{"formula": "OSe₃Zr₂", "sg": "P2₁/m, #11", "xc": "r2SCAN+rVV10", "formation energy from the elements [eV per atom]": -2.00}
{"formula": "As₂Se₂Te", "sg": "P2₁/c, #14", "xc": "r2SCAN+D4", "modulus of rigidity (G) [GPa]": 12, "Young's modulus of elasticity [GPa]": 31}
{"formula": "AlGe₃MoN₅", "sg": "P1̄, #2", "xc": "r2SCAN", "formation energy from the elements [eV per atom]": -0.51}
{"formula": "boron oxide", "sg": "Cc, #9", "measured": "B2O3 (amorphous): density = 1.844 g/cm³ (298 K, glass, 18-25 C); B2O3 (phase not stated): cohesive energy = 3145.7 kJ/mol (298.15 K, enthalpy of atomisation at 298 K)", "xc": "r2SCAN", "theoretical density [g/cm^3]": 3.17, "formation energy with respect to competing phases [meV atom⁻¹]": 51, "cohesive energy [eV per atom]": 6.67}
{"formula": "CuFeRh2O5", "sg": "R3m", "xc": "r2SCAN+U", "largest site-resolved magnetic moment [μ_B]": 3.68, "μ_0M [T]": 0.00, "lowest energy among non-FM spin configurations, referenced to FM [meV per magnetic atom]": -293}
{"formula": "Al₂H₄O₉Si₂", "sg": "Cc, #9", "xc": "r2SCAN+rVV10", "magnetic moment [μB/atom]": 0.00}
{"formula": "BaNa₂SnTe₄(301)", "sg": "I4̄2m, #121", "xc": "r2SCAN+rVV10", "surface formation energy [J/m²]": 0.45}
{"formula": "monocalcium aluminate", "sg": "R3̄m, #166", "xc": "r2SCAN", "calculated E_g [eV]": 3.17}
{"formula": "Lu2Zn2O5", "sg": "C2/c", "xc": "r2SCAN", "cell volume per atom [Å3/atom]": 13.3}
{"formula": "ZnGe2Sb2", "sg": "C2/m", "xc": "r2SCAN+rVV10", "magnetic moment [μB/atom]": 0.00}
{"formula": "Ir2SiO6", "sg": "Pnma", "xc": "r2SCAN", "theoretical density [g/cm^3]": 8.56, "formation energy with respect to competing phases [meV atom⁻¹]": 221, "cohesive energy [eV per atom]": 5.41, "N(E_F) [per eV per atom]": 0.11}
{"formula": "Al₇C", "sg": "P3, #143", "xc": "r2SCAN", "formation energy from the elements [eV per atom]": 0.02}
{"formula": "As₂Nb₃Rh₂", "sg": "C2/c, #15", "xc": "a learned potential, on a structure that the potential relaxed and DFT didn't", "equilibrium volume V_0 from ML force field relaxation only (no DFT relaxation) [Å3/atom]": 15.97, "E_f (MLIP energy and geometry, not DFT-relaxed) [eV per atom]": -0.417, "machine-learned force field energy above the hull of competing phases (MLFF-optimised geometry, not optimised by DFT) [meV atom⁻¹]": 274}
{"formula": "MgSO₃·5H₂O", "sg": "P1̄, #2", "xc": "HSE06", "calculated E_g [eV]": 6.54}
{"formula": "Rh2O3(II)-type ferric oxide", "sg": "Pbcn, #60", "measured": "Fe2O3 (α, R-3c): formation enthalpy = -196.5 kcal/mol (298 K)", "xc": "r2SCAN", "formation energy from the elements [eV per atom]": -1.62}
{"formula": "Mn₃S₅Zr", "sg": "Pmmm, #47", "xc": "r2SCAN+rVV10", "calculated E_g [eV]": 0.00}
{"formula": "Be5BO5N", "sg": "P3m1", "xc": "r2SCAN", "magnetic moment [μB/atom]": 0.00}
{"formula": "La₃Mn₂N₄P", "sg": "P4/mmm, #123", "xc": "r2SCAN", "theoretical density [g/cm^3]": 6.47, "cohesive energy [eV per atom]": 5.34, "N(E_F) [per eV per atom]": 0.10}
{"formula": "N₄Sn₂TaY", "sg": "P1, #1", "xc": "r2SCAN+rVV10", "cell volume per atom [Å3/atom]": 17.4}
{"formula": "mercury telluride", "sg": "P4₂/mnm, #136", "case": "start: HSE06", "xc": "G₀W₀@HSE06 with spin-orbit coupling", "G₀W₀ margin of the topological class [eV]": 0.03, "E_inv (G0W0, negative for inverted bands) [eV]": -0.21, "persistent inversion energy in the single-shot GW approximation [eV]": -0.03}
{"formula": "CFe₆Sn₂", "sg": "P3̄m1, #164", "xc": "r2SCAN", "theoretical density [g/cm^3]": 8.29, "cohesive energy [eV per atom]": 4.53, "N(E_F) [per eV per atom]": 0.61}
{"formula": "K₂O₂STi", "sg": "Cmcm, #63", "xc": "r2SCAN+rVV10", "modulus of rigidity (G) [GPa]": 26, "Young's modulus of elasticity [GPa]": 66}
{"formula": "LiNbRu₂(100)", "sg": "Fm3̄m, #225", "xc": "r2SCAN", "surface formation energy [J/m²]": 2.39}
{"formula": "Hf₄N₃Pt", "sg": "P6₃/mmc, #194", "xc": "PBEsol", "theoretical density [g/cm^3]": 15.02, "formation energy with respect to competing phases [meV atom⁻¹]": 112, "N(E_F) [per eV per atom]": 0.32}